{"compound": "LaZnGa3", "space_group": "I4mm", "system": "Ge substituting for Ga (5-fold site), 1 in 15", "method": "r2SCAN+SOC", "near-Fermi-level density of states (DOS, window half-width ≈ 0.4 eV) [states/eV per atom]": 0.260}
{"compound": "Sr2Ca2Zn3", "space_group": "R-3m", "system": "(10-11) surface, 8.9 Å film", "method": "HSE12", "near-Fermi-level density of states (DOS, window half-width ≈ 0.2 eV) [states/eV per atom]": 0.385}
{"compound": "CuIn₃As₂Te₂", "space_group": "P-4m2", "system": "Mn dopant on a Cu site, substitution level 1/4", "method": "LDA", "remark": "doubtful: the moment doesn't fit the electron count, so bands are partly filled on this k-mesh", "cell spin magnetic moment [μB]": 4.75, "largest single-site spin moment (m_max) [μB]": 4.576}
{"compound": "Y7Pt2Se2", "space_group": "Imm2", "system": "(010) surface, 22.6 Å film", "method": "PBEsol", "surface energy [J m-2]": 1.56}
{"compound": "ordered In₀.₅Ga₀.₅Se", "space_group": "C2/m", "method": "PBEsol+D3", "hole conductivity effective mass (directional harmonic mean) [m_e]": 0.215}
{"compound": "Y₃NiGa₃Si₂", "space_group": "P31m", "system": "neutral Si antisite on the Ga site, vs. pure elements, 27 atoms/cell", "method": "PET-OMat-S (machine-learned potential)", "E_form [eV]": 0.36}
{"compound": "Zr₆RhAl₂", "space_group": "P-62m", "system": "neutral Zr antisite on the Al site, 27-atom supercell", "method": "r²SCAN", "near-Fermi-level density of states (DOS, window half-width ≈ 0.4 eV) [states/eV per atom]": 0.947}
{"compound": "In₂Al₅As₇", "space_group": "R3m", "system": "Zn dopant on an In site (site 1 of 2), substitution level 1/6", "method": "LDA", "remark": "doubtful", "cell spin magnetic moment [μB]": 0.000, "largest single-site spin moment (m_max) [μB]": 0.000}
{"compound": "NiPO4", "space_group": "I41md", "method": "TPSS", "remark": "doubtful: it includes the strain energy of another functional's geometry", "E_form [eV atom⁻¹]": -1.33}
{"compound": "BaLaZnNbO₆", "space_group": "P1", "system": "neutral O-site vacancy (site 2 of 6), 40-atom supercell", "method": "TASK", "calculated largest gap near EF [eV]": 2.247, "calculated E_LUMO − E_HOMO [eV]": 2.247}
{"compound": "Nb₅Pt₃O", "space_group": "P6₃/mcm", "system": "neutral O-site vacancy, 36-atom supercell", "method": "PBEsol", "near-Fermi-level density of states (DOS, window half-width ≈ 0.4 eV) [states/eV per atom]": 0.746}
{"compound": "Y₆GaTe₅ (010)", "space_group": "C2/m", "system": "film thickness 6.4 Å", "method": "PBEsol", "surface energy [J m-2]": 0.77}
{"compound": "CaTi₂InGa₃", "space_group": "Fmm2", "method": "r²SCAN", "E_form [eV atom⁻¹]": -0.43}
{"compound": "Mg₂In₉Sn", "space_group": "P4/mmm", "system": "Al dopant on a Mg site, substitution level 1/4", "method": "LDA", "near-Fermi-level density of states (DOS, window half-width ≈ 0.4 eV) [states/eV per atom]": 0.427}
{"compound": "Sc₃Pd₄Ag", "space_group": "R-3m", "system": "neutral Pd-site vacancy (next to 3 Ag, 6 Pd and 5 Sc), 32-atom supercell", "method": "PBEsol", "near-Fermi-level density of states (DOS, window half-width ≈ 0.4 eV) [states/eV per atom]": 0.595}
{"compound": "AuCoO2", "space_group": "R-3m", "system": "(11-20) surface, 10.0 Å film", "method": "HISS", "largest single-site spin moment (m_max) [μB]": 2.987}
{"compound": "Nb₂Rh₅Pt₅ (100)", "space_group": "C2/m", "system": "film thickness 5.2 Å", "method": "HSE06", "calculated band-gap energy [eV]": 0.00}
{"compound": "CoPd₂ (001)", "space_group": "Immm", "system": "film thickness 16.2 Å", "method": "BEEF-vdW", "work function [eV]": 4.82}
{"compound": "AgGaS₂", "space_group": "P3m1", "method": "HSE06", "lattice parameter along the a axis [Å]": 3.573, "cell parameter along the c axis [Å]": 6.851, "volumetric mass density [g/cm³]": 5.298, "average nearest-neighbor distance [Å]": 2.445, "avg. distance from Ga to its 6 NNs [Å]": 2.465, "experiment": "AgGaS2 (chalcopyrite, I-42d): density 4.7 g/cm³ (298 K)"}
{"compound": "ZrTa₂C (100)", "space_group": "Cmmm", "system": "film thickness 4.8 Å", "method": "PBEsol", "work function [eV]": 4.36}
{"compound": "rutile SnO2", "space_group": "P42/mnm", "system": "Ir substituting for Sn, 1 in 8", "method": "LDA+U", "cell spin magnetic moment [μB]": 1.031, "largest single-site spin moment (m_max) [μB]": 0.593}
{"compound": "MgTiCuIn", "system": "(110) surface slab, ≈11 Å thick, In → Sn substitution at the outermost In sites", "method": "HSEsol", "remark": "doubtful", "work function [eV]": 4.03}
{"compound": "MgY₂Ga₂", "space_group": "P4/mbm", "system": "neutral Mg-site vacancy, 30-atom supercell", "method": "r²SCAN", "near-Fermi-level density of states (DOS, window half-width ≈ 0.4 eV) [states/eV per atom]": 0.690}
{"compound": "NiFe", "space_group": "I4₁/amd", "method": "HSE06", "calculated band-gap energy [eV]": 0.00}